- HfPdCuIn (space group #216): PBEsol volume 16.5 Å³/atom
- Sr$_5$SnSe$_6$ (space group #12): PBEsol volume 29.4 Å³/atom
- Hf$_2$TiN$_2$ (space group #12): r2SCAN volume 13.0 Å³/atom
- InGaAsSb (space group #8): r2SCAN+D3(BJ)-ATM volume 28.3 Å³/atom
- Cu2NiO3 (space group Pmmn): PBEsol (remark: not the ground state; doubtful) volume 9.7 Å³/atom
- Ca$_2$NCl (space group #194): HSE06 volume 19.1 Å³/atom
- Ba3Bi2S8 (space group P-3m1): LAK volume 31.1 Å³/atom
- AgAl4InSe8 (space group P-42m): PBEsol volume 24.8 Å³/atom
- BiLaO$_3$ (space group #161): r2SCAN volume 17.0 Å³/atom
- MgZnS$_2$ (space group #8): PBEsol volume 20.9 Å³/atom
- Ti$_2$Ni$_5$Pd (space group #139): r2SCAN volume 12.0 Å³/atom
- HfZrIr$_4$ (space group #216): MS-B86bl volume 16.5 Å³/atom